| compound | space group | case | method | remark | result |
|---|---|---|---|---|---|
| ordered Ba₀.₅Ca₀.₅O | #62 | (010) slab, 5.5 Å film | PBEsol | - | conduction band minimum below the vacuum level 1.09 eV |
| CuAsF₅ | #15 | nanosheet, 2 layers | HSEsol | not the ground state | maximum site-projected spin moment 0.822 Bohr magnetons |
| AuCoO2 | R-3m | - | r²SCAN | - | computed largest E_g near the Fermi energy 0.572 eV; computed E_LUMO − E_HOMO 0.572 eV |
| Ti₂ZrHfSi₈ | #25 | Lu substituting for Zr, 1 in 4 | HSE12 | - | density of states N(E) averaged over approximately E_F ± 0.4 eV 0.175 states/eV per atom |
| InNbO4 | C2/m | Pb substituting for In, 1 in 6 | DD-r²SCANH | doubtful | computed largest E_g near the Fermi energy 2.071 eV |
| HfVS2Se2 | Pm | sheet, 1 layer | PET-OMat-S (machine-learned potential) | doubtful: it includes the strain energy of another functional's geometry | ΔE_f -1.06 eV/atom |
| In₄PtSc₅ | #123 | (101) slab, 9.6 Å film | PET-OMat-S (machine-learned potential) | - | γ_surf 1.14 J m⁻² |
| CoGa4Al | I4/mcm | neutral Co vacancy, 24-atom cell, from the pure elements | PBEsol | - | formation energy 1.88 eV |
| HfTaMn2 | P4/mmm | (110) surface, 6.5 Å film | LDA | - | work function Φ 4.27 eV |
| SrBa₂SeO₆ | #225 | P substituting for O, 1 in 24 | PBEsol | - | net spin magnetic moment per cell 1 Bohr magnetons; maximum site-projected spin moment 0.286 Bohr magnetons |
| Zn₄CdMgO₆ | #143 | neutral Cd self-interstitial, 36-atom cell, from the pure elements | MS-B86bl | doubtful: it includes the strain energy of another functional's geometry | formation energy 4.61 eV |
| CoCuLaP₂ | #119 | (100) slab, 7.9 Å film | HSEsol | - | computed E_g 0.00 eV |
| GaAg₂SrS₄ | #121 | (100) slab, 16.8 Å film | MACE-MPA-0 (machine-learned potential) | - | γ_surf 0.29 J m⁻² |
| wolframite-type TaGaO₄ | #13 | Ag substituting for Ga, 1 in 4 | r²SCAN+D3(BJ) | - | substitution energy E_sub 6.26 eV |
| MoW₃Se₃Te₅ | #8 | P substituting for Se (site 3 of 3), 1 in 6 | r²SCAN | - | computed largest E_g near the Fermi energy 0.325 eV; computed E_LUMO − E_HOMO 0.000 eV |
| AlFe₃ | - | (101̄0) thin film, about 9 Å thick ({10-10} on the underlying hexagonal axes) | HSE06 | - | magnetic moment 2.04 μ_B/atom |